Computed values

Within r²SCAN, tetragonal Li2B2F4H4 in I-42d is found to have a density of 1.43 g/cm³ and a cohesive energy of 4.12 eV/atom. KZn(SO4)Cl in P4/n was studied in PBEsol, where its density equals 2.91 g/cm³. triclinic VNbCaO6 in P1 was studied in PBEsol, where its density equals 4.02 g/cm³. Ni2HfSb in P63/mmc was studied in r²SCAN, where its density equals 11.15 g/cm³, its energy above competing phases equals 50 meV/atom, its cohesive energy equals 5.09 eV/atom and its states at Fermi level equals 0.66 per eV per atom.